We ran r²SCAN+rVV10 on intermetallic Mg$_{11}$ZnSc (space group C2/m, No. 12) and found that its DOS within ~0.4 eV of E$_F$ is 0.400 states/eV per atom.
When a neutral Al-on-Ni antisite in Pt3NiAl5 (space group P3m1) (36-atom cell) is calculated with GGA-PBEsol, the DOS within ~0.4 eV of E$_F$ is 0.469 states/eV per atom.